Within r2SCAN meta-GGA, ScIn3N4 [Pm-3m] is found to have an atomic volume of 12 Å3/atom.

The (11-20) surface of Si2GeSn [P3m1] (4.1 Å film, hydrogen-capped) was studied in GGA-PBE, where its ionization energy equals 5.5 eV.